First-principles data

Sr2Zr7O16 [#148] by r2SCAN, harmonic => min. optical phonon freq. at Γ (DFT-r2SCAN, neg. if imag.) 107 cm-1, maximum Γ-point phonon frequency ω_max (r²SCAN, no non-analytic term correction) 774 cm-1, min. cell-doubling phonon freq. (r2SCAN, imaginary as negative) 70 cm-1, frequency of the leading phonon instability in r²SCAN (negative, 0 if no mode is unstable) 0 cm-1, maximum phonon frequency (r2SCAN) 777 cm-1, centre of gravity of the r²SCAN vibrational density of states 351 cm-1
Ti2ZnN MAX phase by r2SCAN+rVV10, harmonic => min. optical phonon freq. at Γ (DFT-r2SCAN, neg. if imag.) 86 cm-1, maximum Γ-point phonon frequency ω_max (r²SCAN, no non-analytic term correction) 621 cm-1, min. cell-doubling phonon freq. (r2SCAN, imaginary as negative) 50 cm-1, frequency of the leading phonon instability in r²SCAN (negative, 0 if no mode is unstable) 0 cm-1, maximum phonon frequency (r2SCAN) 630 cm-1, centre of gravity of the r²SCAN vibrational density of states 310 cm-1